HISS run on (010) Ge₆SiC surface (Cm), film thickness 3.8 Å (remark: doubtful: it includes the strain energy of another functional's geometry) finished: surface energy γ = 0.78 J m⁻²
HSE06 run on tin silicide (SnSi₄) (Cm), neutral native Si interstitial (Siᵢ), calculated in a cell of 30 atoms finished: calculated largest gap near E_F = 0.215 eV, calculated ε(lowest unoccupied) − ε(highest occupied) = 0.215 eV
r2SCAN run on Nb8Pd (Fmmm) finished: volume = 17.6 A^3/atom
r2SCAN run on Co2AgCu (I4/mmm), (100) surface, 5.3 Å film finished: maximum local spin moment = 2.058 Bohr magnetons
MS0 run on γ-gallium monoselenide (R3m), Se-site In (InSe) (site 2 of 2), substitution level 1/14 finished: net magnetic moment of the simulation cell (spin only) = 0.970 Bohr magnetons, maximum local spin moment = 0.147 Bohr magnetons
PBEsol run on hafnium zirconium sulfide (Hf₄ZrS₁₀) (P3̄m1) finished: calculated largest gap near E_F = 0.949 eV, calculated ε(lowest unoccupied) − ε(highest occupied) = 0.949 eV
PBEsol run on magnesium lead selenide (MgPb₂Se₃) (P3̄m1), Se-site Br (BrSe) (site 3 of 4), substitution level 1/18 finished: energy of substitution = -0.06 eV
r2SCAN run on Ti2WMoC3 (P1), Nb substituting for Mo, 1 in 4 finished: a-axis length = 3.052 Å, unit-cell edge length b = 5.266 Å, c-axis lattice parameter = 5.272 Å, average bond length at the dopant site (4 nearest neighbors) = 2.154 Å, relative change in mean atomic volume = 0.765 %